Calculated properties

Formula	Space group	Case	Functional	Remark	Isotropic ¹³⁹La hyperfine coupling a [MHz]	Axial ¹³⁹La hyperfine coupling b (A∥ = a + 2b) [MHz]
hexagonal La2O3	P-3m1	Al replacing La complexed with Y replacing La, charge +1, spin 1/2, about C1 symmetry, nucleus: La with 7 O at 2.33 to 3.17 Å, 3.17 Å from the atom with the most spin	HSE06	a lower, rearranged state exists; the isotropic part lacks core polarization	-8.43	2.02